compound & symmetry & theory & net magnetization [Bohr magnetons per atom] \\
\hline
Cd2V2O7 (cadmium pyrovanadate) & Fd-3m & r²SCAN & 0.00 \\